Simulation summary

crystal  system  theory  remark  Gibbs energy of the reactant complex relative to the separated reactants (25 °C) [kJ/mol]  Gibbs energy of the first transition state relative to the separated reactants (Si-O forms and H transfer, 25 °C) [kJ/mol]  Gibbs energy of the first intermediate relative to the separated reactants (adduct, 25 °C) [kJ/mol]  Gibbs energy of the second intermediate relative to the separated reactants (adduct, 25 °C) [kJ/mol]  Gibbs energy of the third intermediate relative to the separated reactants (adduct, 25 °C) [kJ/mol]  Gibbs energy of the fourth transition state relative to the separated reactants (Si-O breaks, 25 °C) [kJ/mol]
the aqueous cleavage of the Si-O bond of SiF3-OSi(OH)3 (a cluster model of SiO2) by water (helped by HF)  3 further explicit waters, etchant at 1 mol/L, associative path  ωB97M-V/SMD//B3LYP-D4  this method missed its lab check  22.4  28.0  18.5  15.2  32.7  36.6